DFT results

We ran TASK on interstitial H near the interface of pseudomorphic Si on Si0.75Ge0.25(001) (4.1 Å into the Si from interface 1, bonded to 2 Si at charge +1, bonded to 1 Si at charge -1) (remark: one site in one model; shallow levels aren't counted) and found that its thermodynamically stable charge state for EF at the Si0.75Ge0.25 valence band maximum is 1 e and its charge state with the lowest formation energy for EF at the CBM of Si0.75Ge0.25 is -1 e.
We ran DFT-r2SCAN on a Si vacancy near the interface of nitrided SiO2 on Si0.75Ge0.25(110) strained to Si (2.7 Å into the Si0.75Ge0.25 from interface 1, at a site bonded to 2 Ge + 2 Si) (remark: one site in one model; shallow levels aren't counted; a nearby site is lower; a lower state of another sort isn't counted; the defect moves or rebonds away from this site; includes a wider rearrangement of the stack; its rebonding leaves an atom further out short of a bond) and found that its thermodynamically stable charge state for EF at the Si0.75Ge0.25 valence band maximum is 0.00 e and its charge state with the lowest formation energy for EF at the CBM of Si0.75Ge0.25 is -1 e.